DFT results

We ran r²SCAN+U on orthorhombic BaCoPtO4 (Pmc21) and found that its volume is 13 Å³/atom.
When rhombohedral MgGe(BO3)2 (R-3) is calculated with DFT-r2SCAN, the volume is 9 Å³/atom.
When monoclinic V5Tc5O24 (C2) is calculated with DFT-HSE06, the volume is 16 Å³/atom.
When triclinic TiWS4 (P1) is calculated with r²SCAN+rVV10, the volume is 19 Å³/atom.